First-principles data

DFT (LDA) gives hexagonal zinc(II) selenide an effective mass of electrons of 0.09 m0. In experiments on ZnSe (F-43m), the electron mass is 0.16 m_e (zone-centre band edge, estimated for 0 K). PET-OMat-S (machine-learned potential) predicts that monoclinic PtIrW4Nb2 (space group No. 6) has a volume per atom of 16.4 Å3/atom. PBE+D3(BJ) gives monoclinic Cd2MgCaCl8 (space group No. 10) (superlattice with 1/1 periodicity) a density of 3.201 g/cm^3, an average nearest-neighbor distance of 2.604 Å, a lattice parameter a of 6.641 Å, a length of lattice vector b of 3.843 Å, a unit-cell edge length c of 11.85 Å and a ∠(a, c) of the conventional cell of 100.9 °. HSE06@PBE predicts that a 2D form of Bi2S3 (bismuth trisulfide) (bilayer, parallel stacking, S over S) has an E_vac − E_VBM of 6.63 eV. DFT (LDA) gives a 2D form of Pt3Se4Te2 (bilayer, parallel stacking, Se over Se) a theoretical band gap of 0.00 eV. DFT-HSE06 predicts that a sheet of PtSSe (two layers, turned 180°, Se over Se) has a theoretical band gap of 1.33 eV. DFT-PBEsol predicts that tetragonal CdZnMg2Te4 (space group No. 115) (superlattice with 3/3 periodicity) has an E_form of -0.59 eV atom⁻¹. DFT-r2SCAN predicts that LaTeF (space group P63mc) has a density of 5.601 g/cm^3, an average nearest-neighbor distance of 2.759 Å, a lattice parameter a of 4.331 Å, a unit-cell edge length c of 10.42 Å and an average distance between La and its 3 nearest neighbours of 2.541 Å.